Simulation summary

HSE06 hybrid DFT predicts that a Sn-site vacancy (VSn) in Sn2HgMgP4 in #82 (Wyckoff position 2d (0, 0.5, 0.75)) has a transition level ε(0/2+) measured from the VBM of 0.38 eV and a transition level ε(0/2+) measured down from the CBM of 0.96 eV. r²SCAN with HSE06 band edges gives interstitial H (H_i) in YSi3N5 in #19 a transition level ε(1-/1+) measured from the VBM of 3.18 eV and a transition level ε(1-/1+) measured down from the CBM of 1.97 eV.